Task: estimate the DD-PBE0 on HSE06 geometries result for C on O's site next to Zr on Hf's site in HfO2 in Pca21 (charge +1, spin 1/2, on the O site with 4 Hf at a mean 2.18 Å, about C1 symmetry, nucleus: O with 2 Hf at 2.03 to 2.08 Å and 1 Zr at 2.24 Å, 2.56 Å from the atom with the most spin) (remark: the electron may be partly the host's own).
Answer: ¹⁷O hyperfine coupling (Axx + Ayy + Azz)/3 -19.5 MHz, electron–nuclear dipolar coupling constant T for ¹⁷O (A∥ = A_iso + 2T) -6.43 MHz, CQ(¹⁷O) 1.85 MHz and N↑ − N↓ in the atom's Voronoi cell 0.043 electrons

Q: What does DD-PBE0 on HSE06 geometries give for an Al vacancy defect next to a N substitutional on O (VAl–NO) in theta-Al2O3 (charge -3, spin 1/2, on the Al site with 4 O at a mean 1.77 Å and the O site with 3 Al at a mean 1.83 Å, about Cs symmetry, nucleus: O with 4 Al at 1.80 to 2.03 Å, 2.46 Å from the atom with the most spin, mean of 2 alike)?
A: The ¹⁷O hyperfine coupling (Axx + Ayy + Azz)/3 is -17.5 MHz, the electron–nuclear dipolar coupling constant T for ¹⁷O (A∥ = A_iso + 2T) is -5.00 MHz, the CQ(¹⁷O) is 1.17 MHz and the N↑ − N↓ in the atom's Voronoi cell is 0.027 electrons.